Simulation summary

At the PBEsol level, the band of the Si-O stretch of OH bonded to Si (mixed with the bend of OH bonded to Si; motion of the slab's own bonds; 6 modes per cell) at the reacting site before the step O-H* + SiMe3(NMe2) → O-SiMe3* + HNMe2 on (101)-oriented alpha-cristobalite SiO$_2$ with 4.9 Q3 Si-OH surface sites per nm² (cell area 1.6 nm²) (remark: not checked against measurements; rough, from few k-points) shows a total in-plane IR intensity per cell (both components added) of 790 km/mol.